SevenNet-0 (machine-learned potential) predicts that tetragonal LaBiAl$_{2}$O$_{6}$ [P4/mmm, #123] has a mean atomic volume of 11 Å³ per atom.
DFT (PBE) predicts that CoPdGa [Pnma] has a unit cell dimension a of 5.393 Å, a lattice parameter b of 4.009 Å and a lattice parameter c of 7.490 Å.